First-principles data

CuPt-type GaInP$_2$ was studied in r2SCAN, where its band gap's slope at 300 K (by thermal expansion) equals -0.07 meV/K, its band gap's zero point shift (by thermal expansion) equals -23 meV and its band gap's shift at 300 K (by thermal expansion) equals -31 meV.
Within r2SCAN, HfZrO$_4$ (HZO) [Cmmm] is found to have a band gap's slope at 300 K (by vibrations at a fixed lattice) of -0.48 meV/K, a band gap's zero point shift (by vibrations at a fixed lattice) of -519 meV and a band gap's shift at 300 K (by vibrations at a fixed lattice) of -588 meV.
CdMgTe$_2$ [Pmn2$_1$] was studied in r2SCAN, where its band gap's slope at 300 K (by vibrations at a fixed lattice) equals -0.54 meV/K, its band gap's zero point shift (by vibrations at a fixed lattice) equals -59 meV and its band gap's shift at 300 K (by vibrations at a fixed lattice) equals -192 meV.
AsIrP [P2$_1$/c] was studied in r2SCAN, where its band gap's slope at 300 K (by thermal expansion) equals -0.05 meV/K, its band gap's zero point shift (by thermal expansion) equals -4 meV and its band gap's shift at 300 K (by thermal expansion) equals -15 meV.
Within r2SCAN, BeSe$_4$Zn$_3$ [P$\bar{4}$3m] is found to have a band gap's slope at 300 K (by vibrations at a fixed lattice) of -0.38 meV/K, a band gap's zero point shift (by vibrations at a fixed lattice) of -77 meV and a band gap's shift at 300 K (by vibrations at a fixed lattice) of -157 meV.
Within r2SCAN, zinc-blende gallium(III) nitride [F$\bar{4}$3m] is found to have a band gap's slope at 300 K (by vibrations at a fixed lattice) of -0.31 meV/K, a band gap's zero point shift (by vibrations at a fixed lattice) of -182 meV and a band gap's shift at 300 K (by vibrations at a fixed lattice) of -235 meV.
Within r2SCAN, α-SrSiO3 [C2/c] is found to have a band gap's slope at 300 K (by vibrations at a fixed lattice) of -0.97 meV/K, a band gap's zero point shift (by vibrations at a fixed lattice) of -609 meV and a band gap's shift at 300 K (by vibrations at a fixed lattice) of -780 meV.
Within r2SCAN, Mg3BN3 [P4/mmm] (remark: By 300 K the gap moves by over half of itself, which is too much for a theory of second order) is found to have a band gap's slope at 300 K (by vibrations at a fixed lattice) of -0.55 meV/K, a band gap's zero point shift (by vibrations at a fixed lattice) of -407 meV and a band gap's shift at 300 K (by vibrations at a fixed lattice) of -482 meV.
Ag2InAlTe4 [I-4] was studied in r2SCAN, where its band gap's slope at 300 K equals -0.23 meV/K, its band gap's zero point shift equals -41 meV, its band gap's shift at 300 K equals -88 meV, its band gap's change from 0 to 300 K equals -47 meV and its mean electronic permittivity equals 8.50.
Within r2SCAN, beta-N$_2$SZr$_2$ is found to have a band gap's slope at 300 K of -0.05 meV/K, a band gap's zero point shift of -103 meV, a band gap's shift at 300 K of -105 meV, a band gap's change from 0 to 300 K of -2 meV and a mean electronic permittivity of 8.60.
chalcopyrite zinc silicon arsenide [I$\bar{4}$2d] was studied in r2SCAN, where its band gap's slope at 300 K equals -0.34 meV/K, its band gap's zero point shift equals -51 meV, its band gap's shift at 300 K equals -123 meV, its band gap's change from 0 to 300 K equals -72 meV and its mean electronic permittivity equals 11.00. In experiments on ZnSiAs2 (I-42d), the electronic permittivity is 10.308 (in the basal plane).
Within r2SCAN, AlGaN$_2$ [P3m1] is found to have a band gap's slope at 300 K (by thermal expansion) of -0.09 meV/K, a band gap's zero point shift (by thermal expansion) of -63 meV and a band gap's shift at 300 K (by thermal expansion) of -74 meV.
CuAu-ordered GaAlAs2 [P-4m2] was studied in r2SCAN, where its band gap's slope at 300 K (by thermal expansion) equals -0.05 meV/K, its band gap's zero point shift (by thermal expansion) equals -14 meV and its band gap's shift at 300 K (by thermal expansion) equals -20 meV.
Within r2SCAN, Mg$_2$P$_4$SiSn [I$\bar{4}$] is found to have a band gap's slope at 300 K (by thermal expansion) of 0.00 meV/K, a band gap's zero point shift (by thermal expansion) of 4 meV and a band gap's shift at 300 K (by thermal expansion) of 4 meV.
Ca$_2$N$_2$Zn [I4/mmm] was studied in r2SCAN, where its band gap's slope at 300 K (by thermal expansion) equals 0.08 meV/K, its band gap's zero point shift (by thermal expansion) equals 17 meV and its band gap's shift at 300 K (by thermal expansion) equals 30 meV.
Within r2SCAN, pseudobrookite magnesium dititanate is found to have a band gap's slope at 300 K (by vibrations at a fixed lattice) of -0.37 meV/K, a band gap's zero point shift (by vibrations at a fixed lattice) of -529 meV and a band gap's shift at 300 K (by vibrations at a fixed lattice) of -572 meV.
GeS$_2$ (germanium(IV) sulfide) [I$\bar{4}$2d] was studied in r2SCAN, where its band gap's slope at 300 K (by vibrations at a fixed lattice) equals -1.08 meV/K, its band gap's zero point shift (by vibrations at a fixed lattice) equals -243 meV and its band gap's shift at 300 K (by vibrations at a fixed lattice) equals -451 meV.
Within r2SCAN, BeO$_4$Zn$_3$ [Pmn2$_1$] is found to have a band gap's slope at 300 K (by vibrations at a fixed lattice) of -0.38 meV/K, a band gap's zero point shift (by vibrations at a fixed lattice) of -318 meV and a band gap's shift at 300 K (by vibrations at a fixed lattice) of -376 meV.
Within r2SCAN, BaF$_7$P [P$\bar{1}$] is found to have a band gap's slope at 300 K (by vibrations at a fixed lattice) of -2.24 meV/K, a band gap's zero point shift (by vibrations at a fixed lattice) of -875 meV and a band gap's shift at 300 K (by vibrations at a fixed lattice) of -1351 meV.
Within r2SCAN, zinc-blende boron arsenide is found to have a band gap's slope at 300 K of -0.16 meV/K, a band gap's zero point shift of -90 meV, a band gap's shift at 300 K of -115 meV, a band gap's change from 0 to 300 K of -25 meV and a mean electronic permittivity of 9.30.
Cd$_4$Se$_3$Te [Pmm2] was studied in r2SCAN, where its band gap's slope at 300 K (by vibrations at a fixed lattice) equals -0.35 meV/K, its band gap's zero point shift (by vibrations at a fixed lattice) equals -49 meV and its band gap's shift at 300 K (by vibrations at a fixed lattice) equals -136 meV.
Within r2SCAN, Ag$_3$Cu$_3$P$_2$S$_8$ [P1] is found to have a band gap's slope at 300 K (by vibrations at a fixed lattice) of -0.24 meV/K, a band gap's zero point shift (by vibrations at a fixed lattice) of -90 meV and a band gap's shift at 300 K (by vibrations at a fixed lattice) of -124 meV.
Within r2SCAN, Pt$_4$S$_3$Se [P$\bar{4}$m2] is found to have a band gap's slope at 300 K (by vibrations at a fixed lattice) of -0.19 meV/K, a band gap's zero point shift (by vibrations at a fixed lattice) of -25 meV and a band gap's shift at 300 K (by vibrations at a fixed lattice) of -68 meV.
AlPSi [R3m] was studied in r2SCAN, where its band gap's slope at 300 K (by vibrations at a fixed lattice) equals -0.31 meV/K, its band gap's zero point shift (by vibrations at a fixed lattice) equals -92 meV and its band gap's shift at 300 K (by vibrations at a fixed lattice) equals -149 meV.
Within r2SCAN, BaCuScTe3 [Cmcm] is found to have a band gap's slope at 300 K of 0.13 meV/K, a band gap's zero point shift of -26 meV, a band gap's shift at 300 K of 15 meV, a band gap's change from 0 to 300 K of 41 meV and a mean electronic permittivity of 9.60.
scheelite-type BaWO4 [I41/a] was studied in r2SCAN, where its band gap's slope at 300 K (by vibrations at a fixed lattice) equals -1.56 meV/K, its band gap's zero point shift (by vibrations at a fixed lattice) equals -658 meV and its band gap's shift at 300 K (by vibrations at a fixed lattice) equals -959 meV.
Within r2SCAN, LaSnSbO6 [P312] is found to have a band gap's slope at 300 K (by vibrations at a fixed lattice) of -1.04 meV/K, a band gap's zero point shift (by vibrations at a fixed lattice) of -559 meV and a band gap's shift at 300 K (by vibrations at a fixed lattice) of -747 meV.
anhydrite (calcium sulphate) [Cmcm] was studied in r2SCAN, where its band gap's slope at 300 K equals -1.52 meV/K, its band gap's zero point shift equals -801 meV, its band gap's shift at 300 K equals -1065 meV, its band gap's change from 0 to 300 K equals -264 meV and its mean electronic permittivity equals 2.60. In experiments on it, the electronic permittivity is 2.5 (anhydrite, polycrystal, optical frequencies).
Within r2SCAN, BGaMg$_2$O$_5$ [Pbam] is found to have a band gap's slope at 300 K (by thermal expansion) of -0.24 meV/K, a band gap's zero point shift (by thermal expansion) of -89 meV and a band gap's shift at 300 K (by thermal expansion) of -126 meV.
hexagonal InGaO3 [P63/mmc] was studied in r2SCAN, where its band gap's slope at 300 K equals -0.79 meV/K, its band gap's zero point shift equals -436 meV, its band gap's shift at 300 K equals -557 meV, its band gap's change from 0 to 300 K equals -121 meV and its mean electronic permittivity equals 4.10.
Within r2SCAN, wurtzite CdSe [P63mc] is found to have a band gap's slope at 300 K of -0.40 meV/K, a band gap's zero point shift of -58 meV, a band gap's shift at 300 K of -153 meV, a band gap's change from 0 to 300 K of -95 meV and a mean electronic permittivity of 6.40. Measurements on it find an electronic permittivity of 6.
Within r2SCAN, Ruddlesden-Popper strontium orthotitanate [I4/mmm] is found to have a band gap's slope at 300 K (by vibrations at a fixed lattice) of -0.21 meV/K, a band gap's zero point shift (by vibrations at a fixed lattice) of -438 meV and a band gap's shift at 300 K (by vibrations at a fixed lattice) of -451 meV.